First-principles data

With r2SCAN shifted to the HSE06 gap, we obtain for rhombohedral Sc3AlO6 (space group #148) a direct absorption onset at α = 1 μm⁻¹ of 6.42 eV, a calculated absorption onset energy minus bandgap of 0.14 eV, a direct absorption onset at α = 10 μm⁻¹ of 6.58 eV, a direct absorption coefficient at 589 nm of 0.00 per μm and a photovoltaic efficiency limit of a 0.5 μm film from direct optical transitions of 0.0 %.

With r2SCAN+rVV10 shifted to the HSE06 gap, we obtain for monoclinic C10H12Cl2N2 (space group #14) a direct absorption onset at α = 1 μm⁻¹ of 3.63 eV, a calculated absorption onset energy minus bandgap of 0.01 eV, a direct absorption onset at α = 10 μm⁻¹ of 3.64 eV, a direct absorption coefficient at 589 nm of 0.00 per μm and a photovoltaic efficiency limit of a 0.5 μm film from direct optical transitions of 0.8 %.